We ran PBE+U on Mn3Co4CdO12 (Im-3) and found that its magnetization M is 0.9 μB per atom.

When MnIr2Au (Pmm2) (in the unit cell of MnCo2Au) is calculated with r²SCAN, the magnetization M is 1.0 μB per atom.